Simulation summary

Compound & Case & Theory & Remark & Result \\
\hline
AlMe2Cl on the clean, unpassivated TiN(100) surface & adsorbed without dissociation, 0.86/nm² & r2SCAN+rVV10 & - & deformation energy of the surface 0.31 eV; deformation energy of the adsorbate 0.79 eV; interaction energy of the deformed adsorbate and surface -3.50 eV; nonlocal dispersion term of the adsorption energy -0.49 eV \\
Si(100)-(2×1) with one F on each dimer atom and adsorbed TaCl$_{5}$ & adsorbed without dissociation, 0.85/nm² & r2SCAN+rVV10 & - & deformation energy of the surface 0.23 eV; deformation energy of the adsorbate 0.26 eV; interaction energy of the deformed adsorbate and surface -1.25 eV; nonlocal dispersion term of the adsorption energy -0.54 eV; zero-point energy change on adsorption 0.02 eV; highest harmonic wavenumber of the adsorbate 422 cm-1 \\
RuO$_{4}$ on non-crystalline SiO$_{2}$ with 2.1 O–SiMe3 and 2.1 OH per nm² & adsorbed without dissociation, 0.69/nm² & r2SCAN+rVV10 & distant slab atoms move, so it may depend on the cell's size; one small patch, and a learned potential made the glass; the surface is metastable, as it has a lower form; at best metastable, as a reacted form is lower in r2SCAN+rVV10 & deformation energy of the surface 0.04 eV; deformation energy of the adsorbate 0.00 eV; interaction energy of the deformed adsorbate and surface -0.62 eV; nonlocal dispersion term of the adsorption energy -0.32 eV; zero-point energy change on adsorption 0.02 eV; highest harmonic wavenumber of the adsorbate 981 cm-1 \\
Mo(NMe2)4 adsorbed on bare Mo(110) & coverage 0.89 per nm², intact & r2SCAN+rVV10 & partly dissociated, with a bond stretched by over 18% & deformation energy of the surface 0.49 eV; deformation energy of the adsorbate 5.73 eV; interaction energy of the deformed adsorbate and surface -10.50 eV; nonlocal dispersion term of the adsorption energy -1.49 eV \\
Ti(OMe)4 adsorbed on amorphous Al2O3 with 7.2 OH per nm² & adsorbed without dissociation, 0.90/nm² & r2SCAN+rVV10 & one small patch, and a learned potential made the glass; the surface is metastable, as it has a lower form & deformation energy of the surface 0.82 eV; deformation energy of the adsorbate 0.77 eV; interaction energy of the deformed adsorbate and surface -3.56 eV; nonlocal dispersion term of the adsorption energy -0.68 eV \\
AlCl₃ on fluorinated monoclinic HfO₂(001) with F_br at 7.6 nm⁻² & non-dissociative adsorption, θ = 0.95 nm⁻² & r2SCAN+rVV10 & one of several forms of this termination; the surface is metastable, as it has a lower form & deformation energy of the surface 0.78 eV; deformation energy of the adsorbate 0.81 eV; interaction energy of the deformed adsorbate and surface -4.01 eV; nonlocal dispersion term of the adsorption energy -0.43 eV; zero-point energy change on adsorption 0.04 eV; highest harmonic wavenumber of the adsorbate 784 cm-1 \\
SiF4 adsorbed on Ru(0001), with a quarter layer of O in hcp hollows (2×2) & coverage 0.99 per nm², intact & r2SCAN+rVV10 & - & deformation energy of the surface 0.01 eV; deformation energy of the adsorbate 0.02 eV; interaction energy of the deformed adsorbate and surface -0.49 eV; nonlocal dispersion term of the adsorption energy -0.26 eV; zero-point energy change on adsorption 0.01 eV; highest harmonic wavenumber of the adsorbate 1038 cm-1 \\
atomic Cl adsorbed on Si0.5Ge0.5(100)-(2×1), with one H on each dimer atom & coverage of 0.82 nm⁻² & r2SCAN+rVV10 & one random arrangement of the alloy; a bond of the surface opens & deformation energy of the surface 1.47 eV; interaction energy of the deformed adsorbate and surface -3.72 eV; nonlocal dispersion term of the adsorption energy -0.12 eV; zero-point energy change on adsorption 0.03 eV; highest harmonic wavenumber of the adsorbate 367 cm-1 \\